Calculated properties

Within PBEsol, AlAsO4 (space group Cmmm) is found to have a frequency of the lowest Γ-point optical mode (negative values denote imaginary frequencies) of 160.4 1/cm, a Tr(κ$_{L}$)/3 at room temperature of 46.20 W/m-K and a directionally averaged lattice thermal conductivity at room temperature without isotope scattering of 46.28 W/m-K.
orthorhombic W$_{2}$CSi (space group Imm2) was studied in PBEsol, where its D(E) averaged from about 0.2 eV below to about 0.2 eV above E$_{F}$ equals 0.286 states/eV per atom, its mean magnitude of the group velocity on the Fermi surface equals 4.554 10⁵ m/s, its Voigt–Reuss–Hill shear modulus equals 132.1 GPa, its VRH-averaged elastic modulus E equals 335.6 GPa, its polarization-averaged intraband plasma energy equals 3.771 eV and its mean ρ$_{0}$ × λ over crystal directions equals 18.77 10⁻¹⁶ Ω m².
Within r2SCAN+D3(BJ), tetragonal Ca$_{2}$ZnSnN (space group P4/mmm) is found to have an atomic volume of 20.2 Å³ per atom.
rhombohedral Sc$_{2}$SnP (space group R$\bar{3}$m) was studied in SevenNet-0 (machine-learned potential), where its frequency of the lowest Γ-point optical mode (negative values denote imaginary frequencies) equals 96.35 1/cm.
Within AM05, tetragonal sodium tetrathiotantalate (space group I$\bar{4}$2m) is found to have an atomic volume of 28.6 Å³ per atom.
monoclinic Mg$_{2}$BN$_{2}$Br (space group C2/c) was studied in PBEsol+SOC, where its formation energy from the elements equals -1.14 eV/atom.
Zn6InSn (space group P-6m2) was studied in MACE-MPA-0 (machine-learned potential) (remark: doubtful: the cell is unstable against strain in DFT), where its elastic stiffness constant C$_{11}$ equals 67.46 GPa, its elastic stiffness constant C$_{12}$ equals 66.29 GPa, its elastic stiffness constant C$_{13}$ equals 42.87 GPa, its elastic stiffness constant C$_{33}$ equals 46.68 GPa and its elastic stiffness constant C$_{44}$ equals -6.46 GPa.
Rb4H4TeSSe2 (space group Cm) was studied in r2SCAN+D3(BJ)-ATM+SOC, where its atomic volume equals 29.3 Å³ per atom.
SrLiBi (space group P-6m2) was studied in r2SCAN+SOC, where its atomic volume equals 30.4 Å³ per atom.
Within HSE06+D3, hexagonal nitrogen (space group P6$_{3}$/mmc) (pressurized to 0.5 GPa) (remark: doubtful: two programs disagree under rVV10) is found to have an atomic volume of 19.7 Å³ per atom.
tetragonal ordered In$_{0.8}$Al$_{0.2}$P$_{0.8}$As$_{0.2}$ (space group I$\bar{4}$m2) was studied in PBEsol, where its electron band mass equals 0.07 m0.
Within HSE06, rhombohedral Al$_{7}$As$_{5}$Sb$_{2}$ (space group R3m) (pressurized to 3 GPa) (remark: without LO-TO splitting) is found to have a highest Γ-point phonon frequency of 405 1/cm.
rhombohedral KLaTe$_{2}$ (space group R$\bar{3}$m) was studied in PBEsol, where its bulk modulus B$_{0}$ equals 27 GPa.
tetragonal MgAl$_{2}$GeN$_{4}$ (space group I$\bar{4}$2m) was studied in AM05, where its atomic volume equals 11.2 Å³ per atom.
Within r2SCAN, tetragonal zirconia (space group P4$_{2}$/nmc) (under uniaxial strain of +2% in the [001] direction, other dimensions fixed) is found to have a calculated band gap of 4.67 eV. Experimentally, unstrained ZrO2 (tetragonal, P42/nmc) has a band gap of 5.8 eV.
tetragonal Sr$_{2}$Ir$_{2}$GaSi (space group P4mm) was studied in LDA, where its D(E) averaged from about 0.4 eV below to about 0.4 eV above E$_{F}$ equals 0.476 states/eV per atom.